First-principles data

tetragonal CdNaRbSe₂ (space group I-4m2) by r2SCAN+rVV10 → computed band-gap energy 1.6 eV
orthorhombic rubidium tetrachloroferrate(III) (space group Cmcm) by r2SCAN+U → computed band-gap energy 1.9 eV